compound; symmetry; case; functional; remark; result
Ba2Au3Zn4Sn; P-4m2; neutral Zn vacancy (site 3 of 3), 30-atom cell; DFT (PBEsol); doubtful: it relaxed to a cell whose proportions differ from the given one's by over 8%; density of states within about 0.4 eV of the Fermi energy 0.508 states/eV per atom
Al4NPAs2; Pmm2; O substituting for N, 1 in 4; HSE03; -; density of states within about 0.4 eV of the Fermi energy 0.079 states/eV per atom
CsAgCl3; I4/mmm; Rb substituting for Cs, 1 in 6; DFT (r2SCAN); -; density of states within about 0.4 eV of the Fermi energy 0.220 states/eV per atom
Pd₁₃Si₂; P1̄, triclinic; -; WC; -; density of states within about 0.4 eV of the Fermi energy 0.851 states/eV per atom
Zr₂Hf₄CN₅; C2/m, monoclinic; O on the N site (site 2 of 3), site fraction 1/15; DFT (LDA); -; density of states within about 0.4 eV of the Fermi energy 0.283 states/eV per atom
IrY₄Te₃; Cmmm, orthorhombic; Lu on the Y site (next to 2 Ir and 4 Te), site fraction 1/16; DFT (PBEsol); -; density of states within about 0.4 eV of the Fermi energy 0.614 states/eV per atom
Ni2Al3; I4/mmm; -; OFR2; -; density of states within about 0.4 eV of the Fermi energy 0.272 states/eV per atom
UPt4B; P6/mmm; -; AM05; -; "density of states within about 0.4 eV of the Fermi energy 1.503 states/eV per atom; spin polarization around the Fermi energy 76.09 %; maximum local spin moment 2.110 μB"
BiNi₂Hf₂Sb; C2/m, monoclinic; -; DFT (r2SCAN); doubtful: the average over energy may be far from the value at the Fermi level itself, and can even change the other way; density of states within about 0.4 eV of the Fermi energy 0.540 states/eV per atom
In₂PSb; P3m1, trigonal; Ge on the P site, site fraction 1/9; rev-vdW-DF2; -; density of states within about 0.4 eV of the Fermi energy 0.146 states/eV per atom
MgY4Te5; I4/m; neutral B interstitial, 30-atom cell; DFT (r2SCAN); -; density of states within about 0.4 eV of the Fermi energy 0.417 states/eV per atom
NbTaHfN₃; P3m1, trigonal; neutral Nb vacancy (site 2 of 2), supercell of 48 atoms; DFT (PBEsol); -; density of states within about 0.4 eV of the Fermi energy 0.303 states/eV per atom
PdRh₅Se₈; I4̄m2, tetragonal; -; DFT (r2SCAN); -; density of states within about 0.4 eV of the Fermi energy 0.514 states/eV per atom
ZrTi2TaN4; P2/m; Sb substituting for Ta, 1 in 4; r2SCAN+D3(BJ); -; density of states within about 0.4 eV of the Fermi energy 0.383 states/eV per atom
NiPt₄Sr₂Ge₃; P4̄m2, tetragonal; Ga on the Pt site (site 2 of 3), dopant: Ga, 12.5%; DFT (r2SCAN); -; density of states within about 0.4 eV of the Fermi energy 0.680 states/eV per atom
GaTa₄Te₄Se₄; F4̄3m, cubic; Al on the Ga site, site fraction 1/4; DFT (PBEsol); -; density of states within about 0.4 eV of the Fermi energy 0.582 states/eV per atom
AlGaCo₂Ir₂Ti₂; P4̄m2, tetragonal; Nb on the Ti site (site 1 of 2), site fraction 1/8; DFT (PBEsol); -; "density of states within about 0.4 eV of the Fermi energy 0.552 states/eV per atom; spin polarization around the Fermi energy 33.54 %; net spin magnetisation per cell 8.97 μB; maximum local spin moment 1.051 μB"
1T-TiSe₂; -; As on the Ti site, site fraction 1/9; r2SCAN-L; -; density of states within about 0.4 eV of the Fermi energy 0.271 states/eV per atom
Al₆NiRu₅; P4/mmm, tetragonal; Fe on the Ru site (site 3 of 3), site fraction 1/20; DFT (PBEsol); -; "density of states within about 0.4 eV of the Fermi energy 0.655 states/eV per atom; spin polarization around the Fermi energy -6.88 %; maximum local spin moment 1.198 μB"
LaMgSi₂; I4₁/amd, tetragonal; -; hybrid DFT (HSE06); -; density of states within about 0.4 eV of the Fermi energy 0.202 states/eV per atom
IrCo₂MoTi₂Si₃; Pm, monoclinic; -; DFT (PBEsol); -; "density of states within about 0.4 eV of the Fermi energy 0.762 states/eV per atom; energy of mixing ΔE_mix (reference states: Ti₂MoCo₃Si₃ and Ti₂MoIr₃Si₃, both in space group Amm2) -1.378 meV atom⁻¹"
CoPtO₂; R3̄m, rhombohedral; P on the Co site, site fraction 1/7; DFT (PBEsol); -; "density of states within about 0.4 eV of the Fermi energy 0.457 states/eV per atom; spin polarization around the Fermi energy 21.88 %; net spin magnetisation per cell 1.518 μB; maximum local spin moment 0.210 μB"
ZnAuCa₄; P4/mmm, tetragonal; neutral Au vacancy, supercell of 24 atoms; r2SCAN+D3(BJ); -; density of states within about 0.4 eV of the Fermi energy 0.793 states/eV per atom
InRh₂Mg; Fm3̄m, cubic; Ag on the Mg site, dopant: Ag, 25%; OFR2; -; density of states within about 0.4 eV of the Fermi energy 0.521 states/eV per atom
PdPt₆CaSr₂B₂; C2/m, monoclinic; -; HSEsol; -; density of states within about 0.4 eV of the Fermi energy 0.175 states/eV per atom
Ga₂InAg; P4/mmm, tetragonal; Au on the Ag site, site fraction 1/8; DFT (PBEsol); -; density of states within about 0.4 eV of the Fermi energy 0.355 states/eV per atom
In₂CuNb; P4/mmm, tetragonal; Ti on the Nb site, site fraction 1/8; r2SCAN+SOC; -; density of states within about 0.4 eV of the Fermi energy 0.282 states/eV per atom
CuNiSrSi; P6̄m2, hexagonal; -; r2SCAN+rVV10; -; density of states within about 0.4 eV of the Fermi energy 0.461 states/eV per atom
YMg₅; R32, rhombohedral; -; r2SCAN-L; -; density of states within about 0.4 eV of the Fermi energy 0.600 states/eV per atom
MnCr₅Si₂; P4̄m2, tetragonal; neutral Si vacancy, supercell of 32 atoms; DFT (r2SCAN); -; density of states within about 0.4 eV of the Fermi energy 0.727 states/eV per atom
Cu₃Ni₂Rh₂; C2/m, monoclinic; -; BEEF-vdW; -; "density of states within about 0.4 eV of the Fermi energy 0.989 states/eV per atom; spin polarization around the Fermi energy -34.71 %; maximum local spin moment 0.753 μB"
Ti₃Ta₅C₈; C222, orthorhombic; Nb on the Ti site (site 2 of 2), site fraction 1/6; hybrid DFT (HSE06); -; density of states within about 0.4 eV of the Fermi energy 0.244 states/eV per atom